## α-cristobalite SiO₂(101) surface with 4.9 single silanol groups per nm², band of the Si-O stretch of OH bonded to Si (mixed with the motion of the slab's own bonds; one mode per cell) at the reacting site before the step La-O-H* + Hf(NMe2)4 → La-O-Hf(NMe2)3* + HNMe2 (earlier: LaCp3 binds at O-H and loses Cp as CpH, then H2O replaces the grafted group's Cp with OH, releasing CpH (twice)), A_cell = 1.6 nm²
rev-vdW-DF2 results
remark: such values missed their lab check in r2SCAN+rVV10; other bonds also changed, which the equation doesn't show
ν̃_harm: 948 cm⁻¹